Computed values

formula; symmetry; case; method; remark; result
ordered SrTi0.5Hf0.5O3; P4mm; -; DFT (PBEsol); doubtful: it includes the strain energy of another functional's geometry; formation energy per atom -3.29 eV atom⁻¹
ordered SnS0.5Se1.5; P-3m1; ordering with P-3m1 symmetry, 12% of pairs unlike; PET-MAD-S 1.6+D3(BJ) (machine-learned potential); -; atomic volume 25.2 Å³/atom
Ge3TiO8; P2/m; -; DFT (PBEsol); -; orientationally averaged effective hole mass (harmonic average) 1.464 mₑ
Y2La2Si3; P-6m2; -; DFT (PBEsol); -; formation energy per atom -0.36 eV atom⁻¹
MoZrS4; -; isolated sheet, isotropic in-plane strain of +0.5%; DFT (PBE); -; ionisation energy 6.20 eV
Sn2GeSeTe2; P3m1; -; GLLB-SC; -; computed band gap Eg 0.36 eV
Pb2Si3C3Sn2; R3m; -; DFT-LDA; doubtful: it includes the strain energy of another functional's geometry; formation energy per atom 0.68 eV atom⁻¹
Ba2OI2; Ibam; biaxially strained by -2.25% in the (001) plane, cell otherwise fixed; DFT (PBE); -; "energy difference ΔE with respect to the unstrained lattice 6.998 meV/atom; average in-plane stress (tensile positive) -1.334 GPa"
CoAg; Pmmn; at the lattice parameters of AgAl; DFT (PBE); -; total magnetic moment per atom 0.92 μB/atom
ordered Mg0.125Cd0.375Zn0.5O; Pm; [001] axis strained uniaxially by +1.5%; DFT (PBEsol); -; computed smallest direct gap 0.262 eV
ordered K0.5Li0.5TaO3; Pmm2; -; GW (G0W0@PBE); -; computed band gap Eg 3.52 eV
Zn2STe; R3m; +2.25% uniaxial strain along [0001]; DFT (PBEsol); without LO-TO splitting; highest Γ-point phonon frequency 293 cm^-1